Simulation summary

CGe$_{3}$Si$_{6}$Sn$_{2}$ (space group C2, #5), +1.6% biaxial strain in (001), no Poisson relaxation
functional: r²SCAN
remark: without LO-TO splitting
highest-frequency Γ mode without LO–TO splitting: 604 1/cm